Simulation summary

When gaseous FeF2(CO)3⁺ (sextet, cation of: tricarbonyldifluoroiron) is calculated with ωB97X-D3(BJ) (remark: a ground state's spin is unsure), the Hirshfeld-integrated spin density on each CO fragment is 0.07. We ran ωB97X-D3(BJ) on gaseous Mo(MeCp)(CO)2(NO)⁺ (doublet, cation of: dicarbonyl(methylcyclopentadienyl)(nitrosyl)molybdenum) and found that its Hirshfeld-integrated spin density on each CO fragment is 0.14 and its Hirshfeld spin population on the nitrosyl ligand is -0.22.